First-principles data

We ran r2SCAN on Ga₅PtU(112) surface (P4/mmm) (top layer 2 Ga, then UPtGa) and found that its work function Φ is 4.22 eV.